Computed values

At the r2SCAN on r2SCAN+rVV10 geometries level, 2H-MoTe2:Ta (P63/mmc, [Ta] = 2.6×10²⁰ cm⁻³, 2% of Mo sites) (bulk layered crystal, periodic array of neutral dopants, at the undoped r2SCAN+rVV10 lattice, no spin-orbit coupling) (remark: the same calculation in HSE06 missed its lab check; the sampled k-points may miss some valleys) shows a Drude effective mass of the pure host with as many valence-band holes on a homogeneous negative background of 1.31 m_0 and an unscreened plasma energy of the pristine host with as many holes and a uniform compensating background charge of 0.523 eV.
At the binary-encounter-Bethe (BEB) theory on G0W0 levels//ωB97X-D3(BJ) level, gaseous TeOCl2 (name: dichlorooxotellurium) (remark: not checked against measurements) shows a total ionization cross section at an incident electron energy of 12 eV of 0.173 Å², a total ionization cross section at an incident electron energy of 15 eV of 1.67 Å², a total ionization cross section at an incident electron energy of 20 eV of 4.71 Å², a total ionization cross section at an incident electron energy of 30 eV of 8.76 Å², a total ionization cross section at an incident electron energy of 50 eV of 12.0 Å² and a total ionization cross section at an incident electron energy of 70 eV of 12.6 Å².
At the HSE06-D3(BJ)//r2SCAN+rVV10 level, the reaction O-H* + SiI4 → O-SiI3* + HI (first ligand exchange) on monoclinic HfO2(-111) hydroxylated to 2.3 terminal OH/nm² and 2.3 bridging OH/nm² (1.31 nm² cell) (remark: r2SCAN+rVV10 missed its lab check on barriers; a higher saddle may lie on the way; the reference surface relaxed to a lower form; the saddle may be that of another motion; the surface rearranged as it relaxed) shows a barrier height above an intermediate of 0.77 eV, an ETS relative to the separated reactants of -1.69 eV, an Ea,rev from an intermediate of 1.26 eV and an overall ΔE‡ including the desorption step (greatest rise from any state to any that follows it) of 1.35 eV.
According to PW6B95-D3(BJ)//ωB97X-D3(BJ), the gas-phase reaction HfCp2Cl2 + cyclo[CH2SiH2CH2SiH2] → Hf(CH2SiH2CH2SiH2Cl)Cp2Cl (second reactant: a molecular model of a carbosilane ring of two Si; surface modeled: a low-k organosilicate) (remark: not checked against measurements; another of the model's groups binds in the highest saddle, which may lie too low) has an activation enthalpy ΔH‡ at 298 K for the singlet pathway from isolated reactants of 118.4 kJ mol⁻¹.